Simulation summary

crystal, symmetry, method, modulus of rigidity [GPa], Young's modulus (Y) [GPa]
RuZrPo, No. 216, r²SCAN, 53, 142
SnLaTe, No. 129, r²SCAN+rVV10, 28, 71
K3Ta2As, Cmcm, r²SCAN, 8, 21
Bi₂SnLiSb, No. 166, r²SCAN+rVV10, 22, 54
ThLi₂As₂, No. 164, r²SCAN+rVV10, 39, 94
zircon-type TaBO₄, -, r²SCAN, 171, 432
ZnNa₂B₆, No. 123, r²SCAN, 30, 80
ScC, No. 189, r²SCAN, 105, 259
double perovskite WNiBa₂O₆, -, r²SCAN+U, 77, 196
VMnO₃, No. 9, r²SCAN+U, 79, 205
Y₅GeS₄, No. 87, GGA-PBEsol, 56, 139
IrRh₃S₆, No. 2, r²SCAN+rVV10, 93, 237
Ag₃SbS₄, No. 31, r²SCAN, 12, 33
ScSbO4, I-4m2, r²SCAN, 62, 164
CaCu2O4, Pbcm, r²SCAN+U, 49, 123
Zn₂CdSb₃, No. 61, r²SCAN, 29, 73